First-principles data

Within HSE06 on r2SCAN geometries, ZnO (P63mc) with I on 2.78% of the O sites (1.2×10²¹ cm⁻³) (periodic array of neutral dopants, at the undoped r2SCAN lattice, no spin-orbit coupling) (remark: not checked against measurements) is found to have an EF − EC (rigid-band approximation, undoped host at the same electron concentration) of 1.175 eV and a Fermi-level DOS of the undoped crystal in the rigid-band approximation (RBA) at the same electron density n of 1.9e+21 per eV per cm³.
Within dielectric-dependent range-separated hybrid r2SCAN, Re_Zr in free-standing monolayer 1T-ZrS2 is found to have a lowest-energy charge state for a mid-gap Fermi level of 0.00 e, a q_max (stable charge states) of 2 e and a lowest stable charge state of -2 e.